Task: estimate the DFT-r2SCAN result for ScAu₂Ga₇ (I4/mmm).
Answer: volume per atom 18.2 A^3/atom

Task: estimate the rVV10 result for C₁₀H₇Sb₃ (P1̄) (at a pressure of 3 GPa).
Answer: volume per atom 12.6 A^3/atom